Simulation summary

Task: estimate the SCAN+rVV10 result for the neutral O interstitial in Nb₂W₂S₇Te [#156] (36-atom cell, from the pure elements) (remark: doubtful: it includes the strain energy of another functional's geometry).
Answer: energy of formation -2.62 eV

Q: What does r2SCAN+rVV10 give for a substitutional Fe impurity at the Pd site in Ta₂PdS₆ [#12] (1 in 5)?
A: The lattice constant a is 11.94 Å, the lattice constant b is 3.275 Å, the lattice constant c is 9.981 Å, the average distance from the dopant site to its 4 nearest neighbors is 2.265 Å and the volumetric strain based on volume per atom is -0.252 %.

Q: What does PBEsol give for a neutral Sb vacancy in Pd₆InSb [#123] (32-atom cell, from the pure elements)?
A: The energy of formation is 3.82 eV.

Task: estimate the PBEsol result for MgSiO₃ [#8].
Answer: lattice constant a 12.18 Å, lattice constant b 2.813 Å, lattice constant c 5.988 Å, ρ 3.366 g/cm^3, mean distance to the closest neighbouring atom 1.744 Å and conventional unit cell angle β 105.0 degrees
As measured, MgSiO3 (enstatite, Pbca) has a density of 3.2 g/cm³ (298 K).

Task: estimate the r²SCAN result for ZrTiTa3Si4 [P21].
Answer: volume per atom 16.1 A^3/atom

Task: estimate the PBEsol result for the (100) facet of SrZn₃ [#59] (6.4 Å film).
Answer: electron work function 2.27 eV

Q: What does PBEsol give for the (110) facet of η-Mn₃N₂ (5.9 Å film) (remark: not the ground state)?
A: The electron work function is 4.00 eV.

Q: What does PBEsol give for Pt4SnGe3Se4 [P1]?
A: The volume per atom is 18.8 A^3/atom.